Computed values

LiCdPtSn (No. 216) (on the lattice of LiMgPtSn) was studied in PET-MAD-S 1.6 (machine-learned potential), where its lowest optical phonon at the zone centre (negative if imaginary) equals 127.4 cm⁻¹.

Within GFN1-xTB (tight binding), SnSi5Ge6 (No. 156) is found to have a lowest optical phonon at the zone centre (negative if imaginary) of 30.53 cm⁻¹.

Within MACE-MPA-0 (machine-learned potential), HgMnS2 (No. 156) (remark: not the ground state) is found to have a lowest optical phonon at the zone centre (negative if imaginary) of 43.79 cm⁻¹.

Within PET-MAD-S 1.6 (machine-learned potential), Cu3Au-type PaIr3 (+2.4% biaxial strain in the (001) plane) is found to have a lowest optical phonon at the zone centre (negative if imaginary) of 87.65 cm⁻¹.

Within r2SCAN meta-GGA, a sheet of TiS2 (remark: doubtful) is found to have a lowest optical phonon at the zone centre (negative if imaginary) of 114.1 cm⁻¹.

Within DFT (PBEsol), Li8O3S (No. 111) is found to have a lowest optical phonon at the zone centre (negative if imaginary) of -168.0 cm⁻¹.

wurtzite AlP (No. 186) (-1% biaxial strain in the (0001) plane) was studied in revPBE+D3(BJ), where its lowest optical phonon at the zone centre (negative if imaginary) equals 93.53 cm⁻¹ and its mean electronic relative permittivity equals 8.067. As measured, unstrained AlP (cubic, F-43m) has an electronic permittivity of 7.6.

AlBNSb (No. 187) was studied in PET-MAD-S 1.6+D3(BJ) (machine-learned potential), where its lowest optical phonon at the zone centre (negative if imaginary) equals -143.1 cm⁻¹.

dhcp Pd (P63/mmc) (+2% biaxial strain in the (0001) plane) was studied in PET-OMat-S (machine-learned potential), where its lowest optical phonon at the zone centre (negative if imaginary) equals 57.56 cm⁻¹.

A 2D sheet of GaS (+1% uniaxial strain in its plane, at right angles to a shortest lattice vector, other dimensions held) was studied in PET-MAD-S 1.6 (machine-learned potential), where its lowest optical phonon at the zone centre (negative if imaginary) equals 69.03 cm⁻¹.

Within PET-OMAD-S (machine-learned potential), beta-tin Si (-1% biaxial strain in the (001) plane) is found to have a lowest optical phonon at the zone centre (negative if imaginary) of 146.2 cm⁻¹.

Within r2SCAN meta-GGA, α2-Ti3Ga (+0.75% biaxial strain in the (0001) plane) is found to have a lowest optical phonon at the zone centre (negative if imaginary) of 140.6 cm⁻¹.

CdZnTe2 (R3m) was studied in PET-MAD-S 1.6 (machine-learned potential), where its lowest optical phonon at the zone centre (negative if imaginary) equals 38.17 cm⁻¹.

Within DFT-LDA, ZrS2 (No. 137) is found to have a lowest optical phonon at the zone centre (negative if imaginary) of -50.31 cm⁻¹.

PbHfO2S (No. 123) (at 6 GPa) was studied in DFT (PBEsol), where its lowest optical phonon at the zone centre (negative if imaginary) equals -119.4 cm⁻¹.

Within PET-OMat-S (machine-learned potential), CuGeP2 (No. 122) is found to have a lowest optical phonon at the zone centre (negative if imaginary) of 96.26 cm⁻¹.

Within EAM (force field), Fe2Co2Ni (No. 160) is found to have a lowest optical phonon at the zone centre (negative if imaginary) of 67.13 cm⁻¹.

Within SevenNet-l3i5 (machine-learned potential), MgCd2ZnO4 (No. 156) is found to have a lowest optical phonon at the zone centre (negative if imaginary) of 44.50 cm⁻¹.

Within revTPSS, Lu4Bi3P (No. 221) is found to have a lowest optical phonon at the zone centre (negative if imaginary) of 23.22 cm⁻¹.

Within PBE+D3(BJ), SeS2 (C2) (+2% biaxial strain in the (010) plane, other dimensions held) is found to have a lowest optical phonon at the zone centre (negative if imaginary) of 80.22 cm⁻¹ and a mean electronic relative permittivity of 8.678.

Within DFT (PBE), TiSiO4 (No. 65) (remark: doubtful) is found to have a lowest optical phonon at the zone centre (negative if imaginary) of 25.37 cm⁻¹ and a mean electronic relative permittivity of 5.749.

Within GFN1-xTB (tight binding), a 2D sheet of BN (+2.25% biaxial strain in its plane) is found to have a lowest optical phonon at the zone centre (negative if imaginary) of 711.3 cm⁻¹.

Within rigid-ion Morse (force field), Mn3Co2O5 (No. 166) is found to have a lowest optical phonon at the zone centre (negative if imaginary) of 88.01 cm⁻¹.

CuIr (P-6m2) was studied in PET-OMAD-S (machine-learned potential), where its lowest optical phonon at the zone centre (negative if imaginary) equals 115.1 cm⁻¹.

Within MACE-MPA-0 (machine-learned potential), Bi2IrAlO6 (No. 123) is found to have a lowest optical phonon at the zone centre (negative if imaginary) of -266.7 cm⁻¹.

Ga3NPAs (No. 44) was studied in PET-OMAD-S (machine-learned potential), where its lowest optical phonon at the zone centre (negative if imaginary) equals 74.39 cm⁻¹.

rock-salt NbC (Fm-3m) (-0.8% biaxial strain in the (001) plane) was studied in DFT (PBE), where its lowest optical phonon at the zone centre (negative if imaginary) equals 505.9 cm⁻¹.

Within DFT (PBEsol), Ba2TiSnO6 (No. 225) (at 6 GPa) is found to have a lowest optical phonon at the zone centre (negative if imaginary) of 131.3 cm⁻¹.

Cu2HN (No. 160) was studied in PET-MAD-S 1.6 (machine-learned potential), where its lowest optical phonon at the zone centre (negative if imaginary) equals -413.6 cm⁻¹.

Within DFT-LDA, 1T-TaSe2 is found to have a lowest optical phonon at the zone centre (negative if imaginary) of 159.4 cm⁻¹.

Within r2SCAN meta-GGA, Th2SbO2I (No. 99) (remark: doubtful: it relaxed to a cell whose proportions differ from the given one's by over 8%) is found to have a lowest optical phonon at the zone centre (negative if imaginary) of 57.51 cm⁻¹.

PbSnO3 (No. 221) (on the lattice of PbTiO3) was studied in BLYP, where its lowest optical phonon at the zone centre (negative if imaginary) equals -77.00 cm⁻¹.